Calculated properties

Task: estimate the DD-PBE0 on HSE06 geometries result for interstitial N in bixbyite In2O3 [Ia-3] (charge +1, spin 1, about C1 symmetry, nucleus: In with 5 O at 2.08 to 2.20 Å and 1 N at 2.25 Å, 2.25 Å from the atom with the most spin).
Answer: ¹¹⁵In nuclear quadrupole coupling constant 163 MHz and net spin within the atom's Voronoi cell 0.024 electrons

Q: What does hybrid DFT (HSE06) give for an oxygen–zinc divacancy (V_{O}–V_{Zn}) in InGaZnO4 [P2/m] (Ga and Zn ordered in rows, charge +1, spin 1/2, on the O site with 2 Ga and 2 Zn at a mean 1.99 Å, about C1 symmetry, nucleus: In with 6 O at 2.12 to 2.23 Å, 2.22 Å from the atom with the most spin)?
A: The ¹¹⁵In nuclear quadrupole coupling constant is 178 MHz, the asymmetry parameter η is 0.71, the net spin within the atom's Voronoi cell is -0.005 electrons, the s contribution to the site's PAW-sphere spin magnetisation is -0.008 electrons, the local p-channel spin population (PAW-sphere projection) is -0.006 electrons and the integrated d spin density inside the atomic PAW sphere is 0.006 electrons.